First-principles data

Ba2CdTe3 [Pnma] was studied in r²SCAN+rVV10, where its magnetic moment equals 0.0 Bohr magnetons per atom.